Computed values

* C12H10Cu3I3N6 (P-1, #2): r2SCAN+rVV10 hole mass (along b) 2.1 m_e, hole mass (at 12° from the normal to the ab plane) 32 m_e
* Cs2HfS3 (Cmcm, #63): r2SCAN+rVV10 hole mass (along c) 0.27 m_e, hole mass (along b) 3.0 m_e, hole mass (along a) 32 m_e
* cesium aluminum chloride (Pnma, #62): r2SCAN+rVV10 hole mass (along b) 2.0 m_e, hole mass (along c) 15 m_e, hole mass (along a) 43 m_e
* Cu11Mg4O15 (Pm): r²SCAN hole mass (along b) 0.55 m_e